DFT-r2SCAN run on ZnPtPd2 (space group P4/mmm, no. 123) finished: first-neighbor distance r(Pd–Zn) = 2.60 angstrom, first-neighbor distance r(Pd–Pt) = 2.81 angstrom
DFT-r2SCAN run on ZnBe6Rh5 (space group Immm, no. 71) finished: first-neighbor distance r(Rh–Be) = 2.30 angstrom, first-neighbor distance r(Be–Zn) = 2.51 angstrom
DFT-r2SCAN run on Sn5Co2Sc4 (space group P2/m, no. 10) finished: first-neighbor distance r(Co–Sn) = 2.65 angstrom, first-neighbor distance r(Sc–Co) = 2.67 angstrom, first-neighbor distance r(Sc–Sn) = 3.01 angstrom
r²SCAN+rVV10 run on CrAgRbTe3 (space group P2_1/m, no. 11) finished: first-neighbor distance r(Cr–Te) = 2.74 angstrom, first-neighbor distance r(Ag–Te) = 2.75 angstrom, first-neighbor distance r(Rb–Te) = 3.62 angstrom
DFT-r2SCAN run on IrFe (space group Pm-3m, no. 221) finished: first-neighbor distance r(Fe–Ir) = 2.59 angstrom
r²SCAN+rVV10 run on Sn3Ag2I8 (space group C2/m, no. 12) finished: first-neighbor distance r(Ag–I) = 2.76 angstrom, first-neighbor distance r(Sn–I) = 3.15 angstrom
DFT-r2SCAN run on LaGe5 (space group Immm) finished: Ge–Ge nearest-neighbor distance = 2.50 angstrom, first-neighbor distance r(La–Ge) = 3.17 angstrom
DFT-r2SCAN run on MnGeOTe (space group P21/m) finished: first-neighbor distance r(Ge–O) = 1.88 angstrom, first-neighbor distance r(Mn–Ge) = 2.78 angstrom, first-neighbor distance r(Mn–Te) = 2.80 angstrom
r²SCAN+rVV10 run on C10H9ClO3 (space group P-1) finished: first-neighbor distance r(H–O) = 0.98 angstrom, first-neighbor distance r(C–H) = 1.08 angstrom, first-neighbor distance r(C–O) = 1.25 angstrom, C–C nearest-neighbor distance = 1.36 angstrom, first-neighbor distance r(C–Cl) = 1.82 angstrom
DFT-r2SCAN run on NpY2Na3S6 (space group C2/m, no. 12) finished: first-neighbor distance r(Y–S) = 2.75 angstrom, first-neighbor distance r(Np–S) = 2.81 angstrom, first-neighbor distance r(Na–S) = 2.89 angstrom
r²SCAN+rVV10 run on IrLa2S (space group R-3m, no. 166) finished: first-neighbor distance r(La–Ir) = 2.90 angstrom, first-neighbor distance r(La–S) = 3.04 angstrom
DFT-r2SCAN run on Ni3Cr4Zr2C3 (space group C2/c, no. 15) finished: first-neighbor distance r(Cr–C) = 1.96 angstrom, first-neighbor distance r(Zr–C) = 2.28 angstrom, first-neighbor distance r(Cr–Ni) = 2.54 angstrom
r²SCAN+rVV10 run on Cs2GeI2Cl4 (space group I4/mmm, no. 139) finished: first-neighbor distance r(Ge–Cl) = 2.33 angstrom, first-neighbor distance r(Ge–I) = 2.71 angstrom, first-neighbor distance r(Cs–Cl) = 3.69 angstrom
DFT-r2SCAN run on Al4Sc3Si2 (space group P-62m, no. 189) finished: first-neighbor distance r(Al–Si) = 2.56 angstrom, Al–Al nearest-neighbor distance = 2.64 angstrom, first-neighbor distance r(Sc–Al) = 2.74 angstrom
DFT-r2SCAN run on V6WFe5 (space group Immm) finished: first-neighbor distance r(V–Fe) = 2.53 angstrom, first-neighbor distance r(V–W) = 2.58 angstrom
DFT-r2SCAN run on In5NiY (space group P4/mmm, no. 123) finished: first-neighbor distance r(Ni–In) = 2.71 angstrom, In–In nearest-neighbor distance = 2.90 angstrom, first-neighbor distance r(Y–In) = 3.22 angstrom